Simulation summary

## reduced-density amorphous InGaZnO4 (ρ = 5.53 g cm⁻³), O atom (bonded to 3 In; 3.50 Å from the defect) at interstitial H (charge +1; as a hydroxyl; nearest metals In at 2.7 Å, In at 2.7 Å, Ga at 2.9 Å, In at 3.6 Å and Ga at 4.0 Å)
HSE06 on r2SCAN geometries results
remark: such values missed their lab check; a learned potential made the glass
quadrupole coupling C_Q of ¹⁷O: 5.79 MHz